crystal & space group & system & functional & remark & net spin moment of the cell [μB] & largest spin moment on one atom [μB] \\
\hline
Zn2KRb3Ge2 & Pm & neutral V_Ge (site 2 of 2), 32-site supercell & LDA & - & 0.000 & 0.000 \\
Ga$_2$Al$_4$AsSb$_5$ & Pmm2 & Ge replacing Ga (Ge$_{Ga}$), 1 in 8 & HSE06 & doubtful & 0.250 & 0.032 \\
Li2MgMnF6 & R3 & neutral Mg-on-Mn antisite, 40-atom cell & r2SCAN+rVV10 & - & 15 & 4.385 \\
CaCuPtO$_4$ & Imma & neutral Cu-site vacancy (V$_{Cu}$), 28-atom cell & r2SCAN & doubtful: the moment doesn't fit the electron count, so bands are partly filled on this k-mesh & 1.354 & 0.620 \\
chalcopyrite AgAlTe$_2$ & - & Rh replacing Al (Rh$_{Al}$), 1 in 8 & r2SCAN & - & 2 & 1.060 \\
Cu$_2$InO$_4$ & I4$_1$/a & neutral He interstitial (He$_{i}$), 28-atom cell & HSE12s & - & 4 & 0.770 \\
stannite-type Cu$_2$ZnSiTe$_4$ & - & Fe replacing Si (Fe$_{Si}$), 1 in 4 & PBEsol & doubtful: the moment doesn't fit the electron count, so bands are partly filled on this k-mesh & 3.776 & 3.035 \\
Cu2MnGaSe4 & I-42m & neutral Cu-on-Mn antisite, 32-atom cell & HSE06 & - & 10 & 4.316 \\